DFT results

Formula; Symmetry; System; Functional; Remark; Calculated band gap [eV]
MgGeTeO6; P312; -; HSE12s; -; 5.26
C₆HCl₂N₃O₆; C2, No. 5; at 1.5 GPa; TASK; -; 3.16
SrAu3Pb; P4/nmm; on the lattice of SrAu3Ge; DFT (r2SCAN); -; 0.00
AlVO₃; C2/m, No. 12; spins up-up-down; DFT (LDA); -; 0.00
Ti₅Al₃; I4/mcm, No. 140; -; GAM; -; 0.00
Al₅P₂AsSb₂; R3m, No. 160; R3m order with 43% unlike pairs; N12; -; 0.67
CrRhPd₆; P4/mmm, No. 123; -2% biaxial strain in the (110) plane; DFT (PBEsol); doubtful; 0.00
CI₃F; Pnma, No. 62; at 4.5 GPa; HSE06+D3(BJ); -; 2.54
MgSn3O4; I4mm; -; hybrid DFT (HSE06); -; 1.47
Ir₂RhSe₈; P-1, No. 2; -; rMS-RPBEl; -; 0.00
C₁₀H₂₄Cu₂N₄O₈; P-1, No. 2; -; r2SCAN+D3(BJ); "not the ground state; doubtful: two programs disagree under rVV10"; 1.19
La5InSe4; I4/m; +2% uniaxial strain along [110]; DFT (r2SCAN); -; 0.00